initially bare a-InGaZnO4 after replacement of 7.7 O/nm² with Cl (2 Cl per O replaced), removal of one surface atom as ZnCl2(g), 1.16 nm² cell by RPBE//r2SCAN+rVV10 (remark: not checked against measurements; a rebuilt layer, which a real surface needn't reach; an upper bound; one patch of a glass that a learned potential made) => removal energy (at the easiest site found, with any ligands taken from the surface) 0.71 eV
the gas-phase dissociation Al(MeCp)Me⁺ → Al(MeCp) + CH3⁺ by ωB97M-V//ωB97X-D3(BJ) (remark: not checked against measurements) => dissociation energy at 0 K 5.88 eV